Calculated properties

benzaldehyde adsorbed on TiN(111), with a full layer of O in the places of the next N, and H on one O in three, coverage 1.08 per nm², intact
functional: r²SCAN+rVV10
remark: an idealized termination; a bond of the surface opens
E_def,surf: 3.02 eV
E(adsorbate in adsorbed geometry) − E(relaxed free adsorbate): 1.15 eV
adsorbate-surface interaction energy E_int at the adsorbed geometry: -5.21 eV
non-local dispersion part of the adsorption energy: -0.36 eV